Hf1 Se1 Si1 in P4/nmm, No. 129 (+2% biaxial strain parallel to (001)) was studied in DFT-PBEsol (remark: doubtful), where its strain energy per atom equals 9.293 meV per atom.

Within WC, C2 La1 Zn3 in P6/mmm, No. 191 (remark: without LO-TO splitting) is found to have a highest optical phonon frequency at Γ of 359 1/cm.

Al2 N1 P1 in P3m1, No. 156 was studied in DFT-PBEsol, where its cell volume per atom equals 14.9 Å3/atom.

Al2 As3 Ga2 P1 in P-4m2, No. 115 (-0.5% biaxial strain parallel to (001)) was studied in DFT (r2SCAN), where its theoretical E_g^dir equals 1.621 eV.